Crystal & Space group & Case & Theory & Theoretical electronic band gap [eV] \\
\hline
rhombohedral LiScSeTe & R3m, No. 160 & - & r2SCAN & 0.9 \\
Sc2In2Y3N7 & R3m & - & r2SCAN+D3(BJ)-ATM & 1.3 \\
tetragonal Ba$_{2}$ZrGeO$_{6}$ & P4/mmm, No. 123 & - & HSE06 & 3.5 \\
rhombohedral sodium strontium lead bromide (Na$_{2}$SrPbBr$_{6}$) & R3, No. 146 & same cell size and shape as Na$_{2}$SrPbCl$_{6}$ & DSH & 5.6 \\